Simulation summary

an O vacancy near the interface of amorphous ZrO2 on amorphous SiO2, 0.6 Å into the amorphous ZrO2 from interface 2, at a site bonded to 1 Si + 2 Zr, Fermi level at the VBM of amorphous ZrO2, against O2 molecules by HSE06 hybrid DFT (remark: one site in one model; includes a wider rearrangement of the stack; not checked against measurements) => E_f (q = 0) 6.10 eV, E_f (q = -2) 15.80 eV
SiH2CH3 adsorbed on Si-terminated MnP-type RhSi(011) (axes b < a < c) precovered with 20.2 Rh per nm², 1.58 nm² cell by optB88-vdW//rev-vdW-DF2 (remark: the same calculation in rev-vdW-DF2 missed its lab check on clean surfaces) => formation energy relative to CH4(g), SiH4(g) and H2(g) -2.36 eV, adsorption energy difference from the bare surface (positive if weaker) -1.43 eV
amorphous 2:2:1 indium-gallium-zinc oxide, O atom (neighbours Ga at 1.86 Å (which has 4 O), Ga at 1.88 Å (4 O), In at 2.18 Å (5 O)), defect-free, quenched sample 6, 1 eV broadening, energy scale calibrated to ZnO's measured peak by LAK with a full core hole on r2SCAN geometries (remark: not checked against measurements; a learned potential made the glass) => X-ray absorption cross-section σ at O K-edge peak 1 of 3 0.96 Mb, σ_peak (O K-edge, 2nd of 3 peaks) 1.01 Mb, O K-edge XAS peak height (absolute cross section, 3rd of 3 peaks) 0.37 Mb
Be+Zr co-substituted AlN in the zinc blende structure (cation site fractions: Be 25%, Zr 25%), stress-free, one quasi-random Al24Be12Zr12N48 cell by DFT (PBEsol) (remark: not checked against measurements) => energy relative to the rock salt phase -27.2 meV per formula unit
MgZnO2 (Pmc21) with Nb on 12.5% of the Zn sites (2.6×10²¹ cm⁻³), ordered alloy, periodic array of neutral dopants, at the undoped r2SCAN lattice, site symmetry m, no spin-orbit coupling by TASK on r2SCAN geometries (remark: not checked against measurements; the host is distorted throughout the cell; another form is close in energy, and other methods may prefer it) => computed band-centre energy of the second-lowest majority-spin gap-state band, referenced to the VBM 3.57 eV, computed bottom of the second-lowest majority-spin impurity band in the gap above the valence band edge 3.55 eV, computed top edge of the second-lowest spin-majority impurity band in the band gap relative to the valence band maximum 3.58 eV, filling of the second-lowest majority-spin impurity band in the gap 100 %, share on Nb of the second-lowest majority-spin impurity band in the gap 80 %, weight of the second-lowest majority-spin in-gap impurity band on the atoms neighboring Nb 12 %
amorphous Ga-Zn oxide (Ga:Zn = 1:1), O atom (bonded to 2 Ga and 1 Zn; 2.94 Å from the defect) at an O vacancy (charge +2; the missing O was bonded to 2 Ga and 1 Zn; nearest metals Zn at 2.5 Å, Ga at 2.9 Å, Ga at 2.9 Å, Zn at 2.9 Å and Ga at 3.1 Å) by HSE06 on r2SCAN geometries (remark: such values missed their lab check; a learned potential made the glass; includes a lasting rearrangement of the glass) => C_Q(¹⁷O) 6.47 MHz
(2×1)-reconstructed Ge(100) surface with one Ge–OH and one Ge–H per dimer, all Ge–OH on the same side of the row, C atom (in C2H5; bonded to 3 H and C) of reacted ZnEt2 (split into C2H6OZn (with OH from the slab, on O) and C2H5 (on Ge)), coverage 0.78 per nm² by r2SCAN on r2SCAN+rVV10 geometries (remark: other products may be lower) => Bader charge on C in the ground state 0.00 e, final-state partial charge on C from Bader analysis, including the charge of the core hole -1.13 e, adsorbate Bader electron gain in the core-hole state (overstates charge transfer) 0.26
wet-etch step in which aqueous OH⁻ breaks the Si-O bond of the SiO2 cluster model SiF3-OSiH3, 6 further explicit waters, etchant at 1 mol/L, associative path by LC-ωPBE-D3(BJ)/SMD//B3LYP-D4 (remark: this method missed its lab check; the change with temperature is unreliable) => log10 of the reaction rate per bond in 1/s from the Eyring equation at 80 °C with 1 M etchant 5.6
HCOOH* → HCOO* + H* on Ru(0001) precovered with 11.8 F/nm², 1.02 nm² cell by r2SCAN+rVV10//rev-vdW-DF2 (remark: not checked against measurements) => reaction energy with each species adsorbed separately 0.94 eV
amorphous SiO_x (x = 1.75) in a supercell of composition Si40O70, one triplet O2 molecule, at one cell's bottleneck, in a ring of 7 Si and 7 O atoms, centred 1.9 Å from the nearest atom of the undisturbed glass, closest contact O to O 2.48 Å by r2SCAN+rVV10 (remark: not checked against measurements; the glass is a bond-switching model; the search can miss sites where the gas takes an electron or reacts) => permeation barrier (highest point on the lowest-barrier path through the glass, relative to the free gas) 0.83 eV, diffusion barrier (highest point on the lowest-barrier path through the glass, relative to the lowest-energy site) 1.13 eV, ΔE_ZPE for the barrier to permeation 0.05 eV
short-circuited V(001)/KNbO3(001)/V(001) capacitor with a tetragonal P4mm film, 17 cation planes thick, ending in KO, bcc V strained to fit the film, started as one domain, polarity named as it started, at the interface that the polarization points toward by r2SCAN+rVV10 (remark: not checked against measurements; the electrode is strained by up to 5.8%; the film split into two opposed domains, so its polarization and field are only means) => out-of-plane separation Δz between the film's outermost cations and the electrode's terminating plane 2.46 angstrom, interface-plane rumpling on the electrode side 0.56 angstrom, Q_Bader/A of the electrode's nearer half 3.11 e/nm², average Bader charge of the film's outermost O atoms -1.22 e, maximum height of the film's O atoms above its outermost cation plane 0.42 angstrom
α-quartz silicon(IV) oxide, Zr–vacancy defect pair (Zr(Si)–V(O)), in its lowest form at each charge by r2SCAN meta-GGA (remark: not checked against measurements) => relaxation volume of the defect with charge 0 14.9 Å³, biaxial strain coefficient of the formation energy, (001) plane, tensile strain positive, charge state q = 0 -62 meV/%, rate of change of the formation energy with uniaxial-stress tensile strain along [100], q = 0, lowest value over orientations -57 meV/%, rate of change of the formation energy with uniaxial-stress tensile strain along [100], q = 0, highest value over orientations 12 meV/%
antiferrodistortive strontium titanium trioxide, Al–H defect pair (Al(Ti)–H(i)), charge 0, C1 but nearly Cs symmetry, local vibrational mode: the highest of 3, mainly a stretch of O-H by r2SCAN meta-GGA (remark: the perfect host has unstable modes in r2SCAN; the neighbours' giving way would lower it by roughly 3%) => anharmonic fundamental frequency in the independent-mode approximation 3388 1/cm, first-overtone band position including anharmonicity 6558 1/cm, anharmonic fundamental frequency with H replaced by D 2507 1/cm, hydrogen-to-deuterium ratio of anharmonic vibrational wavenumbers 1.351, percentage change in wavenumber from harmonic to anharmonic -5.7 %
amorphous indium gallium oxide with an atomic In:Ga ratio of 1:1, In atom (neighbours O at 2.05, 2.08, 2.16, 2.26 and 2.35 Å; nearest metal In at 3.18 Å; 2.38 Å from the defect) at an O vacancy (charge +2; the missing O was bonded to 2 In and 1 Ga; nearest metals In at 2.3 Å, In at 2.4 Å, Ga at 3.3 Å, In at 3.4 Å and In at 3.6 Å) by HSE06 ΔSCF on r2SCAN geometries (remark: not checked against measurements; a learned potential made the glass; without the cell's charged background, about 0.2 eV higher per unit of positive charge) => In 3d binding energy relative to the average for indium in the defect-free film 0.76 eV
monoclinic zirconium(IV) oxide, Ta–Y defect pair (Ta(Zr)–Y(Zr)), charge -1, spin 1/2, about C1 symmetry, nucleus: Zr with 7 O at 2.07 to 2.26 Å, 3.46 Å from the atom with the most spin by r2SCAN on HSE06 geometries (remark: hardly checked against measurements for such a metal; the isotropic part is numerically unsure by about 3 MHz; the isotropic part lacks core polarization; in a test radical the isotropic part was over 25% off the all-electron value) => ⁹¹Zr isotropic hyperfine coupling constant -3.88 MHz
amorphous indium zinc oxide with an atomic In:Zn ratio of 1:1, In atom (bonded to 5 O; 2.88 Å from the defect) at an O vacancy holding one H (charge +1; as H on metal; the missing O was bonded to 3 In and 1 Zn; nearest metals Zn at 1.8 Å, In at 2.2 Å, In at 2.3 Å, In at 2.8 Å and In at 2.9 Å) by HSE06 on r2SCAN geometries (remark: such values missed their lab check, which had only other elements; a learned potential made the glass) => C_Q (e²qQ/h) of ¹¹⁵In 84 MHz
gas-phase EI fragmentation pathway Mn(CF3)(CO)4 + e⁻ → [Mn(CO)4]⁺ + CF3 + 2e⁻ by PBE0-D3(BJ)//ωB97X-D3(BJ) (remark: not checked against measurements; a ground state's spin is unsure) => thermochemical onset at 0 K 9.51 eV
gaseous Ge(vinyl)4, name: tetravinylgermane by G0W0@ωB97X-D3(BJ)//ωB97X-D3(BJ) (remark: not checked against measurements) => BE of occupied level 12 (levels counted from the highest, degeneracies grouped) 23.9 eV, BE of occupied level 13 (levels counted from the highest, degeneracies grouped) 24.4 eV
Ir (space group Fm-3m), Ca migration by the vacancy mechanism, on Ir's site, paired with a vacancy of Ir by PBEsol on r2SCAN geometries (remark: the same calculation in r2SCAN missed its lab check on differences between solutes) => Q with thermal equilibrium vacancies 4.17 eV, E_a for diffusion at constant c_v 2.33 eV
reactant complex of the gas-phase oxidative addition Rh(MeCp) + SiHCl3 → RhH(SiCl3)(MeCp), triplet by ωB97M-V//ωB97X-D3(BJ) (remark: not checked against measurements) => H − H(separated reactants) at 298 K -63.2 kJ mol⁻¹
NiI2/NiAl(100) (Al-terminated) by RPBE//rev-vdW-DF2 (remark: the same calculation in rev-vdW-DF2 missed its lab check) => chemisorption or physisorption energy (negative if bound) -4.28 eV, formation energy with Ni(s), HI(g) and H2(g) as reference states -3.89 eV
F-43m GaP containing 3.9×10²⁰ cm⁻³ of Mg_Ga defects (1.56% of Ga sites), periodic array of neutral dopants, at the undoped r2SCAN lattice, no spin-orbit coupling by TASK on r2SCAN geometries (remark: not checked against measurements) => E_V − E_F 0.138 eV, conduction band minimum relative to the Fermi level 2.488 eV
amorphous In-Ga-Zn oxide (In:Ga:Zn = 1:2:1), O atom (bonded to 1 In, 1 Ga and 2 Zn at 1.82 to 2.17 Å), defect-free, quenched sample 6 by HSE06 on r2SCAN geometries (remark: such values missed their lab check; a learned potential made the glass) => C_Q(¹⁷O) 2.51 MHz
pristine molybdenum (110) substrate, C atom (in C5H5Co; bonded to H, 2 C and Co; one of 5 alike) of the adsorbed product of the step CoCp2 → Co(C5H5)* + C5H5*, coverage 0.89 per nm² by PBEsol ΔSCF on r2SCAN+rVV10 geometries (remark: its lab check passed, but had no case like this; the product may have lower forms) => binding energy of the C 1s photoemission line (zero at the Fermi level, calibrated using one measured line) 284.61 eV